ZnCdTe2 (space group Pmm2, no. 25)
functional: PET-OMat-S (machine-learned potential)
remark: without LO-TO splitting
highest optical phonon frequency at Γ: 180 cm-1

In4GaAsP4 (space group R3m)
functional: PET-OMat-S (machine-learned potential)
min. optical phonon freq. at Γ (imag. as negative): 36.41 cm-1
average κL at 300 K: 19.01 W m-1 K-1
lattice contribution to the thermal conductivity normal to the c axis at 300 K: 21.14 W m-1 K-1
isotropic average of the lattice thermal conductivity tensor at 300 K in the absence of isotopic disorder: 19.10 W m-1 K-1

KCuH2 (space group C2/m)
functional: HSE06
remark: without LO-TO splitting
highest optical phonon frequency at Γ: 1348 cm-1

AuAgS (space group P21/m, no. 11), -1% equibiaxial strain in (100)
functional: HSE06+D3(BJ)
computed minimum direct energy gap: 0.646 eV
ΔE vs. the undeformed cell: 0.889 meV per atom
avg. in-plane stress (+ = tension): -0.698 GPa

GaScN2 (space group R-3m, no. 166), uniaxial strain ε = +1% along [0001]
functional: DD-RSH-CAM
computed Eg: 2.80 eV

Al4PAs2Sb (space group R3m, no. 160)
functional: PET-OMat-S (machine-learned potential)
E_form: -0.39 eV atom⁻¹

ZnScRbBr4Cl2 (space group C2, no. 5)
functional: HSE06
computed Eg: 4.38 eV

PtIrW2 (space group Cmmm, no. 65)
functional: vdW-DF-cx
E_form: -0.24 eV atom⁻¹

RbCs3Te2 (space group P-4m2, no. 115)
functional: AK13
electron band mass: 1.20 m0

Na2YScS4 (space group P2/m)
functional: PBEsol
average volume per atom: 20.9 A^3/atom

BaCN2 (space group R-3m)
functional: SCAN+rVV10
average volume per atom: 20.1 A^3/atom

Au2AgSn2 (space group P3m1), on the lattice of Pd2AgSn2
functional: BLYP
density of states within about 0.2 eV of the Fermi energy: 0.401 states/eV per atom

Sc2MgSe4 (space group R-3m, no. 166)
functional: r²SCAN+D3(BJ)
min. optical phonon freq. at Γ (imag. as negative): 20.29 cm-1

CuCdPt2 (space group P4/mmm, no. 123)
functional: PBEsol
Debye temperature from elastic constants: 268.2 K

AuSiAs (space group R3m, no. 160), +3% strain along the [11-20] axis, no transverse cell relaxation
functional: PBEsol
remark: without LO-TO splitting
highest optical phonon frequency at Γ: 474 cm-1

GaBr2I (space group P-1), at 2 GPa
functional: rVV10
average volume per atom: 30.9 A^3/atom